Calculated properties

Formula & Space group & Theory & Remark & Enthalpy of mixing ΔH_mix from the F4̄3m end members HgTe and HgS [meV atom⁻¹] \\
\hline
Hg4TeS3 & P-43m & SCAN & doubtful: it includes the strain energy of another functional's geometry & 23.91 \\